Simulation summary

LaZr3 [Cmmm] was studied in DFT-LDA, where its density of states within about 0.2 eV of the Fermi level equals 1.349 states/eV per atom and its mean Fermi velocity equals 3.627 10⁵ m/s.
Within GGA-PBEsol, Li2AgSn [F-43m, no. 216] is found to have a density of states within about 0.2 eV of the Fermi level of 0.261 states/eV per atom, a mean Fermi velocity of 10.23 10⁵ m/s, a shear modulus (Hill average) of 27.03 GPa, a Young's modulus (Hill average) of 69.58 GPa, an elastic constant C11 of 68.25 GPa and an elastic constant C12 of 47.61 GPa.
Within GGA-PBEsol, Ba2ZnIn3 [Cm] is found to have a density of states within about 0.2 eV of the Fermi level of 0.536 states/eV per atom, a shear modulus (Hill average) of 22.55 GPa, a Young's modulus (Hill average) of 55.71 GPa, a Drude plasma energy (mean over directions) of 2.991 eV, a resistivity times mean free path, ρλ (mean over directions) of 26.41 10⁻¹⁶ Ω m² and a Poisson's ratio (Hill average) of 0.235.
PtGe (platinum monogermanide) [P2_13, no. 198] was studied in r²SCAN, where its density of states within about 0.2 eV of the Fermi level equals 0.302 states/eV per atom.
Within r2SCAN+SOC, ordered In0.2Ga0.8As0.4Sb0.6 [R3m, no. 160] (+1.5% uniaxial strain along [0001]) is found to have a density of states within about 0.2 eV of the Fermi level of 0.014 states/eV per atom.
Within GGA-PBEsol, MgScRuCu [F-43m, no. 216] is found to have a density of states within about 0.2 eV of the Fermi level of 0.320 states/eV per atom, a mean Fermi velocity of 3.991 10⁵ m/s, a shear modulus (Hill average) of 40.56 GPa, a Young's modulus (Hill average) of 109.0 GPa, an elastic constant C11 of 142.2 GPa and an elastic constant C12 of 102.6 GPa.
WAgGa [P4/nmm, no. 129] was studied in r2SCAN+SOC, where its density of states within about 0.2 eV of the Fermi level equals 0.292 states/eV per atom.
Y3Pt2Ga [P4/mmm, no. 123] was studied in r2SCAN+D3(BJ), where its density of states within about 0.2 eV of the Fermi level equals 0.537 states/eV per atom.
BaSi (barium monosilicide) [Cmcm, no. 63] was studied in HISS, where its density of states within about 0.2 eV of the Fermi level equals 0.154 states/eV per atom.
Within GFN1-xTB (tight binding), NbWSe4 [P2/m, no. 10] is found to have a density of states within about 0.2 eV of the Fermi level of 0.818 states/eV per atom, a shear modulus (Hill average) of 29.34 GPa, a Young's modulus (Hill average) of 73.00 GPa and a Poisson's ratio (Hill average) of 0.244.
Within GGA-PBEsol, NiSn [P6_3/mmc, no. 194] is found to have a density of states within about 0.2 eV of the Fermi level of 0.522 states/eV per atom and a mean Fermi velocity of 6.932 10⁵ m/s.
Within LAK, LaCoZnGa2 [I-4m2, no. 119] is found to have a density of states within about 0.2 eV of the Fermi level of 0.451 states/eV per atom, a spin polarisation near the Fermi level of -5.76 % and a largest spin moment on one atom of 1.882 μB.
BaPtGaSn2 [I4mm, no. 107] was studied in optB86b-vdW, where its density of states within about 0.2 eV of the Fermi level equals 0.352 states/eV per atom.
PbSiC [Imm2, no. 44] was studied in r2SCAN+D3(BJ), where its density of states within about 0.2 eV of the Fermi level equals 0.307 states/eV per atom.
Within SG4, La4NiIn3 [Pmm2, no. 25] is found to have a density of states within about 0.2 eV of the Fermi level of 0.968 states/eV per atom.
NbMo2Pt [P4_2/mmc, no. 131] was studied in r²SCAN, where its density of states within about 0.2 eV of the Fermi level equals 1.094 states/eV per atom.
Within GGA-PBEsol, BaCuZn2 [R-3m, no. 166] is found to have a density of states within about 0.2 eV of the Fermi level of 0.666 states/eV per atom, a mean Fermi velocity of 5.053 10⁵ m/s, a shear modulus (Hill average) of 16.32 GPa, a Young's modulus (Hill average) of 43.96 GPa, an elastic constant C11 of 104.9 GPa and an elastic constant C12 of 38.76 GPa.
V4NbGe4 [I4/m, no. 87] was studied in DFT-LDA, where its density of states within about 0.2 eV of the Fermi level equals 0.917 states/eV per atom.
SrZn2SnGe [I4mm, no. 107] was studied in DFT-LDA, where its density of states within about 0.2 eV of the Fermi level equals 0.253 states/eV per atom.
Within TM, WC-type niobium(III) nitride [P-6m2, no. 187] (at 7.5 GPa) is found to have a density of states within about 0.2 eV of the Fermi level of 0.103 states/eV per atom.
Within rVV10, Sn2ZrSe6 [R-3] is found to have a density of states within about 0.2 eV of the Fermi level of 0.344 states/eV per atom, a shear modulus (Hill average) of 12.76 GPa, a Young's modulus (Hill average) of 33.99 GPa, an elastic constant C11 of 77.76 GPa, an elastic constant C12 of 29.51 GPa and an elastic constant C13 of 22.35 GPa.
Within DFT-LDA, ZrRuIrSi2 [I-4m2, no. 119] is found to have a density of states within about 0.2 eV of the Fermi level of 0.426 states/eV per atom.
Within r2SCAN+rVV10, Ba2FeO2F2 [I4/mmm, no. 139] is found to have a density of states within about 0.2 eV of the Fermi level of 0.077 states/eV per atom, a spin polarisation near the Fermi level of -32.44 % and a largest spin moment on one atom of 3.466 μB.
Within N12, Rh2PtGa [P4/mmm, no. 123] (on the lattice of Rh2PtSn) is found to have a density of states within about 0.2 eV of the Fermi level of 0.949 states/eV per atom and a mean Fermi velocity of 3.571 10⁵ m/s.
Within r²SCAN, ZrIrGe [P-62m] is found to have a density of states within about 0.2 eV of the Fermi level of 0.487 states/eV per atom.
VCo2Zn [P4/mmm, no. 123] was studied in DFT-LDA, where its density of states within about 0.2 eV of the Fermi level equals 1.253 states/eV per atom and its mean Fermi velocity equals 1.602 10⁵ m/s.
Within vdW-DF-cx, ordered Ti0.5Zr0.5B [Amm2, no. 38] (on the lattice of TiTaB2) is found to have a density of states within about 0.2 eV of the Fermi level of 0.682 states/eV per atom and a mean Fermi velocity of 3.285 10⁵ m/s.
MgY3O [Pm-3m, no. 221] was studied in r²SCAN, where its density of states within about 0.2 eV of the Fermi level equals 0.470 states/eV per atom.
CoB (cobalt monoboride) [Pnma, no. 62] (+1.6% biaxial strain in the (001) plane, other dimensions held) was studied in DFT-LDA, where its density of states within about 0.2 eV of the Fermi level equals 0.244 states/eV per atom.
SrPd2Sn2 [I4/mmm] was studied in r²SCAN, where its density of states within about 0.2 eV of the Fermi level equals 0.512 states/eV per atom, its Drude plasma energy (mean over directions) equals 5.441 eV, its Drude plasma energy (in the basal plane) equals 5.378 eV, its Drude plasma energy (along c) equals 5.565 eV, its resistivity times mean free path, ρλ (mean over directions) equals 12.65 10⁻¹⁶ Ω m² and its resistivity times mean free path, ρλ (in the basal plane) equals 12.23 10⁻¹⁶ Ω m².
Within r²SCAN, BaZnGa2Al [I-4m2, no. 119] is found to have a density of states within about 0.2 eV of the Fermi level of 0.325 states/eV per atom.
Within HSE, HfTaNbC2 [Imm2, no. 44] (+1% biaxial strain in the (001) plane) is found to have a density of states within about 0.2 eV of the Fermi level of 0.250 states/eV per atom, an energy relative to the unstrained cell of 5.011 meV/atom and a mean in-plane stress, positive in tension of 5.477 GPa.